Calculated properties

non-crystalline In-Zn oxide of metal composition In:Zn = 1:3, O atom (bonded to 2 In and 1 Zn; to 2 In and 2 Zn without the defect; 3.33 Å from the defect) at interstitial H (charge +1; as a hydroxyl; nearest metals Zn at 2.4 Å, In at 2.5 Å, Zn at 2.5 Å, In at 2.6 Å and Zn at 3.0 Å) by r²SCAN (remark: not checked against measurements; a learned potential made the glass; without the cell's charged background, about 0.2 eV higher per unit of positive charge; with the core hole its sign may differ) → O 1s binding energy shift in the initial-state approximation, relative to the O mean in the pristine film -0.07 eV, initial-state ΔBE(O 1s) vs. the same atom without the defect -0.37 eV
Ru(C2H5)Cl(CO)3* + H* -> RuCl(CO)3* + C2H6* on Al/Ru-terminated RuAl (110) by RPBE//rev-vdW-DF2 (remark: a ligand is bound by another atom than usual) → E_act vs. separately adsorbed reactants 1.85 eV
the reaction MoBr4* → MoBr3* + Br* on Si-terminated Mo3Si(110) precovered with 3.7 N(CH3)2 per nm², 1.35 nm² cell by optB88-vdW//rev-vdW-DF2 (remark: the same calculation in rev-vdW-DF2 missed its lab check on clean surfaces' barriers; the layer rearranges into a higher form than its reference, and a lower one may exist; the search may have missed a lower arrangement of the layer) → E_a from the adsorbed reactant 0.23 eV, ΔE_TS relative to the clean surface (gas-phase reference for both) 1.38 eV
4H-SiC, complex of a Ti atom occupying a Si lattice site and a Mg atom occupying a Si lattice site (TiSi–MgSi), Si_k–Si_k site pair, M(q = 0) = 2 μ_B, M(q = -1) = 1 μ_B by DD-r²SCAN (remark: the spin is unsure) → mass-weighted displacement ΔQ between charge states 0 and -1 0.75 amu^½ Å, largest atomic displacement between the 0 and -1 charge states 0.07 angstrom
alpha-quartz GeO2, Zn at an interstitial site (Zn_i), in the energetically most favorable arrangement on its migration route by HSE (remark: a rival form or path lies close; not checked against measurements) → relaxation volume at charge +2, Fermi level at the top of the valence band 6.4 Å^3, relaxation volume at charge +2, Fermi level at the bottom of the conduction band 24.3 Å^3
cubic Al in Fm-3m, no. 225, single B-step kink (close-packed step, triangular microfacet) on (111), calculated on vicinal (9 11 5) with 8.2 Å wide terraces and a kink–kink distance of 7.1 Å, no reconstruction by GGA-PBEsol (remark: the same calculation in r2SCAN+rVV10 missed its lab check; not converged with the slab's thickness or the k-mesh) → formation energy per kink 100 meV, average thermal kink spacing estimated at 25 °C for non-interacting kinks 7.3 nm, average thermal kink spacing estimated at 200 °C for non-interacting kinks 1.9 nm, average thermal kink spacing estimated at 400 °C for non-interacting kinks 1.1 nm
gaseous Ti(C5Me5)H3⁺, doublet, rearranged, cation of: trihydrido(pentamethylcyclopentadienyl)titanium by ωB97X-D3(BJ) → shortest Ti–C distance 2.330 angstrom, shortest Ti–H distance 1.702 angstrom
non-crystalline In-Ga oxide of metal composition In:Ga = 2:1, O atom (neighbours Ga at 1.95 Å (which has 5 O), In at 2.11 Å (5 O), Ga at 2.17 Å (4 O), In at 2.26 Å (6 O); 2.43 Å from the defect) at an O vacancy with one H 2.8 Å away (charge -1; as H on metal; the missing O was bonded to 2 In and 2 Ga; the metals nearest to the vacant site are In at 1.8 Å, Ga at 1.9 Å, In at 2.2 Å, Ga at 2.5 Å and Ga at 3.6 Å) by HSE06 ΔSCF on r²SCAN geometries (remark: not checked against measurements; a learned potential made the glass; metals trap two of the electrons, and in HSE06 such forms are almost never as stable as charge +1; includes a lasting rearrangement of the glass; without the cell's charged background, about 0.2 eV higher per unit of positive charge) → O 1s core-level shift (CLS) from the mean O binding energy in the pristine film -0.20 eV
amorphous In-Ga-Zn oxide (In:Ga:Zn = 1:3:6), Zn atom (bonded to 4 O; 2.95 Å from the defect) at an O vacancy with one H 2.9 Å away (charge -1; as H on metal; the missing O was bonded to 1 Ga and 3 Zn; the metals nearest to the vacant site are Zn at 1.7 Å, Ga at 1.7 Å, Zn at 1.7 Å, Zn at 2.6 Å and Zn at 2.9 Å) by HSE06 on r²SCAN geometries (remark: such values missed their lab check; a learned potential made the glass; metals trap two of the electrons, and in HSE06 such forms are almost never as stable as charge +1) → QCC C_Q for Zn-67 -15.7 MHz
GaP (F-43m) at a substitutional Mg doping level of 7.7×10²⁰ cm⁻³ (Ga-site dopant fraction x = 3.12%), periodic dopants in charge state q = 0, undoped lattice parameters from r2SCAN, w/o SOC by r²SCAN (remark: not checked against measurements) → L-valley offset from the conduction band edge in the undoped material 0.184 eV, doping-induced change in the conduction valley offset E_L − E_c -0.006 eV, position of the Γ conduction-band minimum relative to E_c before doping 0.486 eV, change with doping in the energy of the zone-centre valley relative to the conduction band edge 0.021 eV
Au at the fcc Cu Σ17(410)[001] symmetric tilt grain boundary, solute concentration at the boundary of 1 atom/0.79 nm² by RPBE (remark: the same calculation in r2SCAN missed its lab check) → min E_seg vs. substitutional solute in bulk Cu (E_seg < 0: segregation favored) -0.58 eV
amorphous Al3O3N, reaction Al-N + NH3 → Al-NH2 + H-N of one molecule with one Al-N bond, at one 1.91 Å bond picked as typical, with the attacked Al bonded to 1 O and 3 N, and the leaving N to 4 Al at angles of 87°, 113° and 114° to the bond by rev-vdW-DF2 on r²SCAN+rVV10 geometries (remark: not checked against measurements; a learned potential made the glass; other bonds change too; the search is unsure in glasses with a metal) → ΔE(free molecule + empty glass → pre-reaction complex) 2.00 eV
GaN (gallium nitride), complex of a Mn atom occupying a Ga lattice site and an In atom occupying a Ga lattice site (MnGa–InGa), charge 0, spin 2, about Cs symmetry, nucleus: Ga with 4 N at 1.94 Å, 3.26 Å from the atom with the most spin, mean of 2 alike by HSE → ⁶⁹Ga quadrupolar coupling constant C_Q 5.36 MHz, η_Q 0.51, site spin magnetisation (Voronoi-cell integration) 0.007 electrons, s-projected spin magnetization within the atom's PAW sphere 0.002 electrons, net p-electron spin within the atom's projector augmented-wave sphere 0.003 electrons, d-projected spin magnetization within the atom's PAW sphere 0.002 electrons
aqueous-phase scission of the silicon–oxygen bond in Si(OSiH3)F2-OSiH3 (a molecular model for SiO2) by the F⁻ ion, plus 2 explicit H2O, etchant conc. 1 M, proceeding associatively on a path other than the lowest found by ωB97M-V/SMD//B3LYP-D4 (remark: this method missed its lab check; rough, as a constrained structure stands in for a saddle) → ΔG‡(25 °C, largest rise from reactants or any earlier minimum) 64.7 kJ mol⁻¹
adsorbate-free RuO2(110), ordered monolayer of the phosphonic acid C18H39O3P (R-PO(OH)2 → RPO3H* + H*, R = octadecyl, H* on a surface anion), 2-molecule cell, 3.4 molecules/nm² by BEEF-vdW on rev-vdW-DF2 geometries (remark: not checked against measurements; r2SCAN+rVV10's magnetism here may be an artefact) → substrate work function before coating 5.79 eV
Al at the Cu(111)/α-Al2O3(0001) coincidence interface with O-terminated α-Al2O3, 0.72 nm² of interface per solute atom, surface cell ratio 13:4, relative rotation 13.9°, residual Al2O3 strain -4.2% / -4.2% by GGA-PBEsol (remark: the same calculation in r2SCAN missed its lab check; an idealized interface, with no sites tried inside the Al2O3; a lower, rearranged form isn't counted; the fracture surfaces are metastable; the conductor would break within itself first; the bare oxygen-rich face may have a lower form) → Rice-Wang strengthening energy per solute atom (positive = strengthening, negative = embrittling), solute remaining on the Cu surface 3.44 eV